Simulation summary

| crystal | system | functional | remark | nuclear quadrupole coupling constant C_Q of ¹⁷O [MHz] |
|---|---|---|---|---|
| underdense amorphous InGaZnO₄ of density 5.53 g/cm³ | O atom (bonded to 1 In, 1 Ga and 1 Zn; 2.05 Å from the defect) at interstitial H (charge +1; as a hydroxyl; nearest metals Ga at 2.4 Å, In at 2.7 Å, Ga at 2.8 Å, Zn at 2.9 Å and In at 3.5 Å) | HSE06 on r2SCAN geometries | such values missed their lab check; a learned potential made the glass; the sign means little, as η is near 1 | -4.24 |